Simulation summary

Within rev-vdW-DF2, Ti(CH3CH(CH2)CH3)F3 adsorbed on Al-terminated γ-TiAl(110) is found to have a shortest adsorbate-surface Ti-Ti bond length of 2.70 Å, a smallest bond length between Ti of the adsorbate and Al of the surface of 2.75 Å, a smallest bond length between C of the adsorbate and Al of the surface of 2.29 Å, a smallest bond length between F of the adsorbate and Al of the surface of 1.85 Å, a longest Ti-C bond length in the adsorbate of 2.64 Å and a r_max(C–C), adsorbate-internal bonds of 1.54 Å.

Within rev-vdW-DF2, Ti(CH3NCH2)(N(CH3)2)Cl2* on Al3Ti(110) (Al-terminated) is found to have a shortest adsorbate-surface Ti-Ti bond length of 2.82 Å, a smallest bond length between Ti of the adsorbate and Al of the surface of 2.85 Å, a smallest bond length between C of the adsorbate and Al of the surface of 2.08 Å, a smallest bond length between N of the adsorbate and Al of the surface of 1.97 Å, a smallest bond length between Cl of the adsorbate and Al of the surface of 2.41 Å and a longest Ti-N bond length in the adsorbate of 2.30 Å.